First-principles data

Si dangling bond back-bonded to three N atoms near the interface of Si₃N₄ on the polar faces of GaN, 1.0 Å into the amorphous Si3N4 from interface 2, the N face, (000-1), of GaN against Si3N4, total charge 0, reaction: Si-H → bare Si + H on a nearby anion / r2SCAN + harmonic transition-state theory (remark: one path at one site in one model; the bonds that change differ from those named; only H's modes are counted; no tunnelling; not checked against measurements) / kinetic isotope effect on the forward rate, hydrogen over deuterium (at 125 °C): 2.2 / kinetic isotope effect on the forward rate, hydrogen over deuterium (at 400 °C): 1.7 / kinetic isotope effect on the reverse rate, hydrogen over deuterium (at 125 °C): 3.9 / kinetic isotope effect on the reverse rate, hydrogen over deuterium (at 400 °C): 2.4
bare MgO(100), etch step F2(g) → F (on 1 Mg and 1 O) + F (on 1 Mg) (F2 breaking its F-F bond), 1.41 nm² cell / r2SCAN+rVV10 (remark: charges from the smooth valence density) / total Bader charge of the atoms that came from the gas (with the products adsorbed): -1.10 e
bare RuAl(110), surface Ru atom (bonded to 6 Al and 4 Ru, and to Al of the adsorbate; level with the adsorbate-free surface's top heavy atom) beside reacted AlMeCl2 (split into CH3AlCl (on Ru) and Cl (on Al and Ru)), coverage 1.00 per nm² / r2SCAN on r2SCAN+rVV10 geometries (remark: other products may be lower) / Bader charge of Ru (ground state): -2.36 e / Bader charge of Ru (with the core hole, counting its charge): -2.10 e
gaseous OsF2, name: osmium difluoride / ωB97M-V without VV10//ωB97X-D3(BJ) (remark: not checked against measurements) / mean static electronic polarizability: 5.32 Å³